Computed values

Crystal; Case; Method; Remark; Result
a free-standing (100) film of 6 cation layers cut from antipolar orthorhombic (Pbca) ZrO2; indexed on a 10.1 × 5.3 × 5.1 Å cell, with 2 HCl taken up on each face per 27 Å² cell; r2SCAN+rVV10; "not checked against measurements; sensitive to the arrangement of H"; "absolute vacuum-level difference between the two surfaces 0.01 eV; ionization energy shift with respect to the bare film (referenced to the bulk band edge, average of both faces) 1.09 eV"
molybdenum (100) surface, bare before adsorption, with 2.5 × 10¹⁴ F atoms/cm² adsorbed; reaction 1/2 F2(g) → F(surface), 0.79 nm² surface cell; rev-vdW-DF2//r2SCAN+rVV10; "r2SCAN+rVV10 missed its lab check; a rebuilt layer, which a real surface needn't reach; r2SCAN+rVV10's magnetism here may be an artefact"; "average reaction energy from zero to this coverage -4.29 eV; mean differential reaction energy over the coverage step from 1.3 per nm² to this coverage -4.26 eV"
amorphous AlF3; reaction Al(acac)3* → Al vacancy + Al(acac)3(g) at a top Al atom (originally bonded to 5 F), 1.39 nm² surface cell; RPBE//r2SCAN+rVV10; "not checked against measurements; a state may be metastable; crowded by its periodic images; one site of one small amorphous model"; ΔE_des of the etch product -0.17 eV
regular Hf-O bond near the interface of monoclinic HfO2(001) on amorphous SiO2; 0.3 Å into the monoclinic HfO2 from interface 1, total charge 0, reaction: Hf-O + H2O → Hf-OH + H-O; r2SCAN+rVV10; "one path at one site in one model; not checked against measurements"; "initial-state energy on the reaction path, measured from the bare neutral site and isolated H2O -1.15 eV; energy at the top of the minimum-energy path relative to the unreacted neutral site and isolated H2O 0.34 eV; EFS relative to neutral site + H2O(g) -0.53 eV"